Computed values

crystal & space group & system & functional & computed energy band gap [eV] & measured \\
\hline
baddeleyite-type TiO2 & P21/c & +1.5% shear strain between [100] and [010] & mBEEF & 2.78 & unstrained TiO2 (phase not stated): band gap = 3.0 eV (298 K) \\
monoclinic Rh$_{2}$GaSi$_{2}$ & C2/m & - & GGA-PBEsol & 0.00 & - \\